| formula | space group | system | theory | remark | principal ⁶⁹Ga hyperfine value (smallest in size) [MHz] | principal ⁶⁹Ga hyperfine value (middle in size) [MHz] | principal ⁶⁹Ga hyperfine value (largest in size) [MHz] |
|---|---|---|---|---|---|---|---|
| wurtzite GaN | P63mc | H–Li complex (H_i–Li_Ga), charge 0, spin 1/2, about Cs symmetry, nucleus: Ga with 4 N at 1.92 to 1.94 Å, 1.94 Å from the atom with the most spin, mean of 2 alike | hybrid DFT (HSE06) | the isotropic part lacks core polarization | -101 | -104 | -105 |
| monoclinic Ga2O3 | - | S–Mg complex (S_O–Mg_Ga), charge 0, spin 1/2, on the O site with 3 Ga at a mean 1.91 Å and the Ga site with 6 O at a mean 2.00 Å, about C1 symmetry, nucleus: Ga with 5 O at 1.93 to 2.08 Å and 1 S at 2.33 Å, 2.33 Å from the atom with the most spin | hybrid DFT (HSE06) | this charge is never the stable one; the isotropic part lacks core polarization | -40.1 | -40.9 | -42.8 |